DFT results

According to r2SCAN+rVV10, Hf2SiPTe2 (space group P-4m2, No. 115) has a density of electronic states g(E) within roughly 0.2 eV on either side of the Fermi level of 0.198 states/eV per atom.